[r2SCAN+rVV10] AlSiCN (Pmn21, no. 31): density ρ = 3.25 g/cc, formation energy ΔEcp relative to the most competing phases = 53 meV/atom, energy of cohesion = 6.21 eV atom⁻¹
[r²SCAN] Sr2ZnAsN (P21/m): density ρ = 4.84 g/cc, formation energy ΔEcp relative to the most competing phases = -58 meV/atom, energy of cohesion = 3.54 eV atom⁻¹